formula & functional & remark & activation energy Ea (reference: reactants adsorbed separately) [eV] \\
\hline
the reaction cyclo[C(CHCH)CCCHCH]* + O* → cyclo[C(CHC)CCCHCH]* + OH* on Ru(10-15) & r2SCAN+rVV10//rev-vdW-DF2 & the same calculation in rev-vdW-DF2 missed its lab check & 1.57 \\